When Ga₂AlAsTe₃ in #8 is calculated with r2SCAN (remark: doubtful), the harmonic mean of the directional hole effective masses is 0.341 m_e. When the (001) surface of Au₃Ag₄ in #12 (thickness t = 12.5 Å) is calculated with PET-OMat-S (machine-learned potential), the γ_surf is 0.72 J/m2. We ran PBEsol on Zr3Rh2PdAl3 in P-62m and found that its formation energy from the elements is -0.85 eV/atom. When Mo on the Nb site (Mo(Nb)) in Cr3Si-type Nb₃Al (1 out of 24) is calculated with BEEF-vdW, the density of states within about 0.4 eV of the Fermi energy is 1.251 states/eV per atom. When a neutral V vacancy (next to 4 Al and 10 V) in V3Al in Cmmm (36-atom cell, Al-rich) is calculated with SevenNet-l3i5 (machine-learned potential), the E_form is 1.99 eV. When the (10-10) surface of BaPt2In in P63/mmc (8.0 Å film) is calculated with HSE06, the workfunction is 3.50 eV. When La2Cu2Al5Ga in Amm2 is calculated with r2SCAN, the calculated energy band gap is 0.00 eV. We ran PBEsol on ordered AgAlS₁.₅Te₀.₅ in #5 and found that its calculated largest Eg near the Fermi energy is 1.438 eV and its calculated gap between the highest occupied and lowest unoccupied levels is 1.438 eV. We ran PBEsol on In7As4Sb3 in R3 and found that its formation energy from the elements is -0.13 eV/atom. When V substituting for Si in C54 TiSi2 in Fddd (1 in 24) is calculated with HSE06, the density of states within about 0.4 eV of the Fermi energy is 0.335 states/eV per atom. When NbPt₄Pd₂ in #12 is calculated with r2SCAN, the formation energy from the elements is -0.41 eV/atom. We ran PBEsol on Ti₆C₃S₂ in #12 and found that its volume is 12.8 Å3/atom.